Computed values

| Crystal | Symmetry | System | Theory | Result |
|---|---|---|---|---|
| Fe5Si3 (iron silicide) | P63/mcm, No. 193 | under biaxial strain of -1% in the (0001) plane | DFT-PBE | strain component in the direction normal to (0001) 0.563 % |
| Ba2ZnAsBi | Ima2, No. 46 | - | MACE-MPA-0 (machine-learned potential) | formation energy -0.81 eV/atom |